PBEsol run on In3B2As5 [Imm2], +3% biaxial strain in the (100) plane finished: strain-induced change in total energy = 19.43 meV atom⁻¹, mean in-plane normal stress in the tension-positive convention = 4.672 GPa
mBEEF run on CuMg7O8 [R-3m] finished: D(E) averaged from about 0.4 eV below to about 0.4 eV above E_F = 0.162 states/eV per atom, near-E_F spin polarization = -99.99 %, largest on-site spin moment = 0.655 μB
r2SCAN run on CuAu2Pd5 [I4/mmm], uniaxial [100] strain of +2.25% finished: c-axis lattice parameter = 7.881 Å, crystallographic density D_x = 13.40 g/cc, nearest-neighbor distance averaged over all atoms = 2.759 Å, smallest first-neighbour distance of copper = 2.759 Å, longest center-to-vertex distance in the Cu coordination polyhedron = 2.820 Å, mean lateral strain ε_lat = -0.823 %
PBEsol run on Sn2Zn4Rh8CdMg [I4/mmm] finished: compression modulus = 181 GPa
PBEsol run on Al2Np [Fd-3m] finished: net magnetic moment μ = 1.4 μB/atom; vs measured: saturation moment per atom = 0.533 μB (0 K)
MACE-MPA-0 (machine-learned potential) run on ScKS2 [P63/mmc] finished: formation energy per atom = -1.8 eV atom⁻¹
WC run on ordered InBr0.8I0.2 [C2/m], +1.2% shear, axes [001] and [010] (remark: doubtful) finished: hole effective mass m_h* harmonically averaged over directions = 0.226 m_0
PET-OMAD-S (machine-learned potential) run on In4Al2PSb5 [P3m1] finished: volume per atom = 31 Å3/atom
r2SCAN run on open-framework Si (Si24), uniaxial [001] strain of +0.8% finished: calculated band gap E_g = 0.7 eV; vs measured: unstrained Si (orthorhombic o-Si24 (CAS zeolite type), Cmcm): band gap = 1.3 eV (quasidirect, approximate)
optB88-vdW run on In2Ir [Fddd] finished: D(E) averaged from about 0.4 eV below to about 0.4 eV above E_F = 0.571 states/eV per atom
SCAN run on Sn4AgAu2 [R-3m] (remark: doubtful: it includes the strain energy of another functional's geometry) finished: formation energy per atom = -0.1 eV atom⁻¹
PBEsol run on Cd2Co2AuRhTa2 [P-4m2], +2% biaxial strain parallel to (110) finished: volume per atom = 16 Å3/atom